First-principles data

crystal; system; theory; remark; result
Cl/Si0.5Ge0.5(100)-(2×1) with two Cl per dimer, one on each atom; "surface Si atom (bonded to 2 Si and Ge, and to O of the adsorbate; 3.4 Å below the adsorbate-free surface's top heavy atom) beside adsorbed atomic O, adsorbate coverage of 0.82 per nm²"; r²SCAN ΔSCF on r²SCAN+rVV10 geometries; "one random arrangement of the alloy; a bond of the surface opens"; "EB(Si 2p3/2) (adsorbate-free surface E_vac = 0, calibrated to one experimental line) 106.04 eV; ΔEB(Si 2p3/2) relative to the substrate line 0.73 eV; initial-state contribution to the Si 2p3/2 core-level shift relative to the substrate peak 0.37 eV; final-state (screening) contribution to the Si 2p3/2 binding energy shift from the substrate line 0.36 eV"
Si(100)-(2×1), with one NH2 and one H on each dimer, and every NH2 on the same side of the row; "surface Si atom (bonded to 3 Si, and to C of the adsorbate; 1.7 Å below the adsorbate-free surface's top heavy atom; one of 2 alike) beside reacted hexafluorobutadiene (turned into C4H4F6N2 (with H4N2 from the slab, on Si)), coverage 0.85 per nm²"; PBEsol ΔSCF on r²SCAN+rVV10 geometries; "its lab check passed, but had no case like this; other products may be lower"; "EB(Si 2p3/2) (adsorbate-free surface E_vac = 0, calibrated to one experimental line) 103.80 eV; ΔEB(Si 2p3/2) relative to the substrate line 0.41 eV"